r2SCAN+rVV10 run on cesium magnesium bromide (Cs6MgBr8) [Fm-3m] finished: volume = 46.9 Å³/atom
DFT-r2SCAN run on Cu2HfTe2Se [C2/m] finished: volume = 23.3 Å³/atom
DFT-r2SCAN run on Ce-Mn-Al compound CeMn4Al8 [I4/mmm] finished: volume = 15.8 Å³/atom
r2SCAN+U run on BaMnIrO6 [P312] finished: volume = 14.5 Å³/atom
DFT-r2SCAN run on Mg-Pd-In compound MgPd12In3 [P4/mmm] finished: volume = 15.8 Å³/atom
r2SCAN+rVV10 run on C20H34N4O18U2 [P-1] finished: volume = 9.0 Å³/atom
DFT-r2SCAN run on Mg-Rh-Zn compound Mg2RhZn6 [P-3m1] finished: volume = 16.0 Å³/atom
DFT-r2SCAN run on SrPt3Ge [P4/nmm] finished: volume = 19.3 Å³/atom
r2SCAN+U run on RaNi4O8 [R-3m] finished: volume = 14.1 Å³/atom
r2SCAN+U run on calcium manganese oxide (Ca3MnO4) [C2/m] finished: volume = 13.0 Å³/atom
DFT-r2SCAN run on Ba2CaV2O8 [R-3m] finished: volume = 15.1 Å³/atom
r2SCAN+U run on magnesium aluminum vanadium oxide (Mg30AlVO32) [P4/mmm] finished: volume = 9.4 Å³/atom
r2SCAN+rVV10 run on Cs2Er2PaS6 [C2/m] finished: volume = 30.8 Å³/atom
DFT-r2SCAN run on AgZnGa [I4mm] finished: volume = 16.3 Å³/atom
r2SCAN+rVV10 run on gallium tin telluride (Ga4SnTe7) [Pc] finished: volume = 33.4 Å³/atom
r2SCAN+rVV10 run on potassium silver cerium chloride (K3Ag2CeCl9) [P-3m1] finished: volume = 29.4 Å³/atom